Calculated properties

the reaction TiCpCl3* → TiCpCl2* + Cl* on Al-terminated γ-TiAl(110) precovered with 7.3 CH3 per nm², 1.37 nm² cell
functional: RPBE//rev-vdW-DF2
remark: the surface itself rearranges; counts from the reactant's rearranged layer; the clean surface's value is doubtful
ΔEa,app (covered − clean), with gas-phase reference states: 2.04 eV

monoclinic zirconia, complex of a Ta atom occupying a Zr lattice site and a Sr atom occupying a Zr lattice site, in the q = -1 charge state
functional: r²SCAN
remark: such values missed their lab check
O 1s initial-state CLS (binding-energy scale, perfect-crystal reference) of one atom at a distance of 3.2 Å from the defect centre: -0.30 eV
O 1s initial-state CLS (binding-energy scale, perfect-crystal reference) of one atom at a distance of 3.3 Å from the defect centre: -0.55 eV
O 1s initial-state CLS (binding-energy scale, perfect-crystal reference) of one atom at a distance of 3.4 Å from the defect centre: 0.04 eV
O 1s initial-state CLS (binding-energy scale, perfect-crystal reference) of one atom at a distance of 3.6 Å from the defect centre: -0.56 eV
O 1s initial-state CLS (binding-energy scale, perfect-crystal reference) of one atom at a distance of 3.8 Å from the defect centre: 0.10 eV
O 1s initial-state CLS (binding-energy scale, perfect-crystal reference) of one atom at a distance of 4.1 Å from the defect centre: -0.59 eV